{"compound": "Rb2AcYTe3S", "space_group": "Pm, No. 6", "method": "PET-MAD-S 1.6 (machine-learned potential)", "average volume per atom [Å³ per atom]": 38}